{"formula": "MnAlTe4", "sg": "#10", "case": "2D sheet, 2-layer stack", "xc": "PBEsol+DMFT", "highest long-lived on-site d-electron moment in the paramagnetic (PM) phase [Bohr magnetons]": 3.228, "maximum instantaneous local moment of a d shell [Bohr magnetons]": 3.436}
{"formula": "Ti2Rh3Cu(10-10) surface", "sg": "#164", "case": "film thickness 7.4 Å", "xc": "DFT-PBEsol", "surface energy γ [J/m2]": 2.53}
{"formula": "AgHg2AlS4", "sg": "I-42m", "case": "(100) surface, 8.6 Å film", "xc": "hybrid DFT (HSE06)", "ionization energy [eV]": 6.92}
{"formula": "TaVSi2As2", "sg": "#99", "case": "neutral Vac_Si, 24-atom supercell, elemental reference states", "xc": "MS-PBEl", "remark": "doubtful: it includes the strain energy of another functional's geometry", "formation energy E_f [eV]": 1.96}
{"formula": "Cd5ZnSe2Te4", "sg": "P3m1", "xc": "hybrid DFT (HSE06)", "calculated largest energy gap near the Fermi level [eV]": 1.140, "calculated highest occupied to lowest unoccupied eigenvalue gap [eV]": 1.140}
{"formula": "LaAs2", "sg": "P21/c", "case": "(001) surface, 10.2 Å film", "xc": "DFT (r2SCAN)", "calculated electronic band gap [eV]": 0.45}
{"formula": "Cu2SnTe3", "sg": "#8", "case": "Si_Cu, substitution level 1/10", "xc": "DFT-PBEsol", "electronic density of states near the Fermi level (within about 0.4 eV) [states/eV per atom]": 0.389}
{"formula": "Mo2Sb3", "sg": "#12", "case": "Cd_Sb (site 3 of 3), substitution level 1/18", "xc": "DFT (r2SCAN)", "unit-cell parameter a [Å]": 14.48, "cell length b [Å]": 3.422, "unit-cell parameter c [Å]": 10.41, "average distance from the dopant site to its 5 nearest neighbors [Å]": 2.874, "relative variation of the volume per atom [%]": -0.128}